Computed values

GaSc2BN4 [Pm] by DFT-PBEsol -> theoretical band gap E_g 1.81 eV
RhCo [Cmmm] by DFT (LDA) -> volume per atom 12.2 Å3/atom
Ta2WSi3 [Cmcm] by DFT-PBEsol -> density of states within about 0.4 eV of the Fermi energy 0.596 states/eV per atom
Ta8C5 [R-3m], uniaxial strain ε = +3% along [0001] by MACE-MPA-0 (machine-learned potential) -> energy relative to the unstrained structure 10.50 meV per atom, applied uniaxial stress (σ > 0 for tension) 8.499 GPa
CrN [P-6m2], +2.4% biaxial strain in the (11-20) plane, other dimensions held by PET-OMAD-S (machine-learned potential) -> energy relative to the unstrained structure 22.59 meV per atom, direction-averaged in-plane stress σ_ip (positive for tension) 18.07 GPa
YAlO3 [R-3], +1.5% biaxial strain in (0001), no Poisson relaxation by vdW-DF-cx (remark: doubtful: it includes the strain energy of another functional's geometry) -> energy relative to the unstrained structure 0.143 meV per atom
TiTaSi4 [P21/m] by DFT-r2SCAN -> volume per atom 14.5 Å3/atom
ordered Ge1.5Si1.5N4 [P-6], ε_biax = -1.5% in the (0001) plane by AM05 -> conduction-band effective mass 0.39 m0